Computed values

When B1 BaO (001) (16.8 Å slab) is calculated with LAK (remark: doubtful: it includes the strain energy of another functional's geometry), the surface energy is 0.39 J/m^2.
When L12-ordered Fe3Pt (111) (6.5 Å slab) is calculated with MEAM (force field), the surface energy is 2.32 J/m^2.
We ran MACE-MPA-0 (machine-learned potential) on the (010) surface of FeNiB [Ima2] (7.5 Å film) and found that its surface energy is 3.04 J/m^2.
When TaW (010) [Cmmm, no. 65] (4.6 Å slab) is calculated with PET-OMAD-S (machine-learned potential), the surface energy is 2.90 J/m^2.
When AuCu4Al5 (010) [Cm, no. 8] (8.2 Å slab) is calculated with BLYP (remark: doubtful: it includes the strain energy of another functional's geometry), the surface energy is 0.79 J/m^2.
We ran PBEsol on ordered Cd0.5Hg0.5Te (110) [Pmc2_1, no. 26] (8.0 Å slab) and found that its surface energy is 0.18 J/m^2.
When CaCd2P2 (11-20) [P-3m1, no. 164] (4.3 Å slab) is calculated with PET-OMat-S (machine-learned potential), the surface energy is 0.64 J/m^2.
When TiCoSi (010) [Pnma, no. 62] (5.5 Å slab) is calculated with LDA (remark: doubtful: it includes the strain energy of another functional's geometry), the surface energy is 2.93 J/m^2.
We ran PBE+D3 on HgZnSeTe (11-20) [R3m, no. 160] (6.5 Å slab) (remark: doubtful: it includes the strain energy of another functional's geometry) and found that its surface energy is 0.38 J/m^2.
When the (001) surface of PdAu2 [I4/mmm] (5.9 Å film) is calculated with PBE, the surface energy is 0.92 J/m^2.
We ran r2SCAN on MgCdZn2S4 (11-20) [P3m1, no. 156] (5.9 Å slab) (remark: doubtful: it includes the strain energy of another functional's geometry) and found that its surface energy is 0.52 J/m^2.
When θ-TaN (11-20) [P-6m2, no. 187] (10.2 Å slab) is calculated with PBEsol, the surface energy is 3.46 J/m^2.
When V2O5 (010) [Pmmn, no. 59] (5.8 Å slab) is calculated with r2SCAN (remark: doubtful: it includes the strain energy of another functional's geometry), the surface energy is 0.63 J/m^2.
We ran LDA on CsI3 (001) [Pnma, no. 62] (15.1 Å slab) (remark: doubtful: it includes the strain energy of another functional's geometry) and found that its surface energy is 0.14 J/m^2.
We ran EAM (force field) on the (10-11) surface of AgAl [R-3m] (7.7 Å film) and found that its surface energy is 1.05 J/m^2.
We ran MACE-MPA-0+D3(BJ) (machine-learned potential) on the (110) surface of zinc-blende BP [F-43m] (11.2 Å film) and found that its surface energy is 2.22 J/m^2.
We ran PET-OMat-S (machine-learned potential) on the (110) surface of Fe2Co [Cmme] (5.8 Å film) and found that its surface energy is 2.64 J/m^2.
When InGa2Al2As5 (11-20) [R3m, no. 160] (6.1 Å slab) is calculated with LDA, the surface energy is 0.82 J/m^2.
We ran LDA on the (010) surface of HfTiGe2 [Amm2] (3.8 Å film) (remark: doubtful: it includes the strain energy of another functional's geometry) and found that its surface energy is 2.11 J/m^2.
When the (110) surface of galena (PbS) [Fm-3m] (10.6 Å film) is calculated with PBEsol, the surface energy is 0.59 J/m^2.
We ran r2SCAN on SnGe2Se2Te (11-20) [P3m1, no. 156] (6.2 Å slab) (remark: doubtful: it includes the strain energy of another functional's geometry) and found that its surface energy is 0.33 J/m^2.
We ran MACE-MPA-0 (machine-learned potential) on LaAl2Ge2 (11-20) [P-3m1, no. 164] (6.5 Å slab) and found that its surface energy is 0.82 J/m^2.
When the (10-10) surface of NiAs-type MgTe [P63/mmc] (10.9 Å film) is calculated with PBE+D4, the surface energy is 0.65 J/m^2.
We ran PBEsol on Al5PAs3Sb (010) [Imm2, no. 44] (4.1 Å slab) (remark: doubtful: it includes the strain energy of another functional's geometry) and found that its surface energy is 0.65 J/m^2.